Simulation summary

Crystal & Case & Functional & Remark & log10 of the rate constant (s⁻¹) from the adsorbed state at 25 °C & log10 of the rate constant (s⁻¹) from the adsorbed state at 250 °C & log10 of the rate constant (s⁻¹) from the adsorbed state at 600 °C \\
\hline
amorphous SiO2 with 4.1 OH per nm² & etch step (*O)2SiF2 + HF(g) → (*O)SiF3 + *OH (HF breaking the Si-O back bond), at a site where one Si atom starts bonded to F at 1.58, F at 1.58, O at 1.59, O at 1.61 Å, 1.45 nm² cell & transition-state theory on ωB97M-V//r2SCAN+rVV10 with a CCSD(T) cluster correction & r2SCAN+rVV10 missed its lab check on barriers; one patch of a glass that a learned potential made; one site of one small amorphous model; the surface is metastable, as it has a lower form & -7.2 & 1.1 & 5.6 \\